Simulation summary

arsenic(III) sulfide (As2S3), sheet, uniaxially strained in-plane by -1%, normal to a shortest lattice vector
functional: PBE+D4
calculated band gap: 2.0 eV